Crystal; Symmetry; System; Method; Remark; Result
one oxygen atom introduced into the amorphous Ta36Si14N50 structure; -; mean over cells, most stable site half filled in equilibrium with ideal triplet O2 gas; RPBE on rescaled r2SCAN geometries; "not checked against measurements; the glass itself settled at a site, which makes this unsure; a cell of the glass isn't fully settled; a learned potential made the glass"; "gas pressure at 25 °C as log₁₀(p/bar) -105.6; gas pressure at 100 °C as log₁₀(p/bar) -82.4; gas pressure at 400 °C as log₁₀(p/bar) -41.4"
NO adsorbate layer on the Si termination of C49-TiSi2(021) (axis convention a < c < b); -; simulation cell of 1.36 nm² in the surface plane; rev-vdW-DF2; at best metastable in rev-vdW-DF2; "work function at a coverage of 3.7 per nm² 4.87 eV; mean Bader charge per adsorbate at 3.7 per nm² -2.17 e"
Gd-doped wurtzite Al0.67Sc0.33N with Gd on 16.7% of cation sites; -; relaxed lattice parameters and positions (zero stress), one Al24Sc16Gd8N48 SQS, no configurational averaging; LDA; not checked against measurements; "cell length a 3.385 Å; unit-cell edge c 4.956 Å"
amorphous InGaZnO4 with 6.9×10¹⁴ OH/cm²; -; "reaction [C4H9S]* + Ru(tmm)(CO)3 → [C4H9S]Ru(tmm)(CO)2* + CO (Ru(tmm)(CO)3 = tricarbonyl(trimethylenemethane)ruthenium) at a full inhibitor layer of butanethiol (bound by BuSH + OH* → C4H9S* + H2O; 5.2 per nm²), lateral cell area: 1.16 nm²"; r2SCAN+rVV10; "not checked against measurements; a higher saddle may lie on the way; from a constrained structure, not a true saddle; one patch of a glass that a learned potential made; the slab has a lower form"; "ETS − E(separated reactants) 2.38 eV; activation energy Ea referenced to the adsorbed state 2.92 eV"
HfO2(-111) (monoclinic, hydroxylated, terminal OH 2.3/nm², bridging OH 2.3/nm²); -; "band of the bend of OH bonded to two Hf (the highest in wavenumber of 3 such; one mode per cell) at the reacting site before the step O-HfCl3* + H2O → O-HfCl2(OH)* + HCl (earlier: HfCl4 binds at O-H and loses Cl as HCl), lateral cell size 1.3 nm²"; rev-vdW-DF2; such values missed their lab check in r2SCAN+rVV10; ν̃_harm 763 cm-1
cubic diamond (carbon); -; substitutional Mg (Mg_C), defect charge 0, total spin 1, approximate point group C3v; HSE06; -; "spin population summed over all C atoms 1.87 electrons; spin population summed over all Mg atoms 0.13 electrons"
product complex of the gas-phase reaction CH3CH2SH + Si(OH)3(Si(OH)3) → SiH(OH)3 + Si(OH)3(SCH2CH3); -; "singlet; second reactant: a molecular model of an oxygen vacancy, which is an Si-Si bond; surface modeled: silica"; PBE0-D3(BJ)//ωB97X-D3(BJ); not checked against measurements; relative enthalpy ΔH at 298 K (isolated reactants taken as zero) -121.6 kJ/mol
orthorhombic platinum monosilicide (PtSi); Pnma, no. 62; hop of a host Si atom into an adjacent Si vacancy, jump vector (0.14, -0.5, -0.5) in fractional coordinates, jump length 3.56 Å; LAK + a wind-force scattering model; "the same calculation in r2SCAN missed its lab check; the crystal distorts easily, so it may depend on the cell; its sign is often wrong in transition metals"; K (= Z*w·ρ, j ∥ jump direction, negative along the electron flow) -70 μΩ cm